Calculated properties

At the DFT-PBE level, a neutral vacant Al site in rhombohedral InGa₂AlO₆ (space group R3) (40 atoms/cell) shows a net spin moment of the cell of 3 μB and a largest spin moment on one atom of 0.416 μB.
At the PBE0 level, a substitutional Ag impurity at the Ni site in half-Heusler ScNiSb (12.5% Ag-doped) (remark: doubtful) shows a net spin moment of the cell of 0.250 μB and a largest spin moment on one atom of 0.017 μB.
According to DFT-r2SCAN, a substitutional Fe impurity at the Mn site (site 1 of 2) in monoclinic SrMn₂O₄ (space group C2/c) (1-in-8 replacement) has a net spin moment of the cell of 1 μB and a largest spin moment on one atom of 3.136 μB.
According to DFT (LDA), a neutral vacant B site in trigonal GaBP₂ (space group P3m1) (36 atoms/cell) (remark: doubtful) has a net spin moment of the cell of 0.001 μB and a largest spin moment on one atom of 0.000 μB.
At the DFT-PBE level, a neutral Te antisite on the Mo site in trigonal MoSTe (space group P3̄m1) ((0001) biaxial strain ε = +3% (indexed on the ordered crystal's axes), 24 atoms per cell) (remark: doubtful) shows a net spin moment of the cell of 0.016 μB.
According to DFT-r2SCAN, a substitutional Ni impurity at the Al site in cubic Al₄As₃P (space group P4̄3m) (1-in-16 replacement) has a net spin moment of the cell of 3 μB and a largest spin moment on one atom of 1.331 μB.
According to revPBE+D3(BJ), a neutral Ge vacancy in Ge2N2O (space group Cm) (30-atom cell) has a net spin moment of the cell of 4 μB and a largest spin moment on one atom of 1.001 μB.
At the DFT-PBE level, a neutral vacant Li site in rhombohedral NaLiTa₂O₆ (space group R3) (40 atoms/cell) shows a net spin moment of the cell of 0.990 μB and a largest spin moment on one atom of 0.068 μB.
At the HSEsol level, a substitutional Sb impurity at the S site (site 1 of 2) in a sheet of Ge₂SSe (12.5% Sb-doped) (remark: doubtful) shows a net spin moment of the cell of 1 μB.
According to rSCAN, a substitutional Cl impurity at the S site (next to 3 Cd and 3 Mg) in rhombohedral Mg₂CdZnS₄ (space group R3̄m) (25% Cl-doped) (remark: doubtful) has a net spin moment of the cell of 0.406 μB and a largest spin moment on one atom of 0.116 μB.
According to DFT-r2SCAN, a substitutional Fe impurity at the Zn site (site 3 of 5) in monoclinic MgZn₅O₆ (space group Cm) (20% Fe-doped) (remark: doubtful: the moment doesn't fit the electron count, so bands are partly filled on this k-mesh) has a net spin moment of the cell of 4.154 μB and a largest spin moment on one atom of 3.324 μB.
According to PBE+U, a substitutional Rb impurity at the Cs site in cubic Cs₂CuF₆ (space group Fm3̄m) (25% Rb-doped) has a net spin moment of the cell of 2.107 μB and a largest spin moment on one atom of 0.797 μB.